Computed values

Calculations on the etch step (*O)2SiF2 + CF3(g) → (*O)SiF2• + *OCF3 (CF3• breaking the Si-O back bond, from the O side) on non-crystalline SiO2 bearing 4.1 fluorine atoms per nm² (Si–F = 1.56/1.58 Å and Si–O = 1.60/1.61 Å for one Si of the site before scission of its 1.61 Å bond, 1.45 nm² supercell) with RPBE//r2SCAN+rVV10 (remark: not checked against measurements; one patch of a glass that a learned potential made; one site of one small amorphous model; the surface is metastable, as it has a lower form) yield a pre-reaction adsorption energy (negative = favorable) of 0.38 eV, a reaction energy from separated reactants to product of 2.29 eV and a net energy change from non-interacting reactants to product at the preferred site among those tested of 1.78 eV.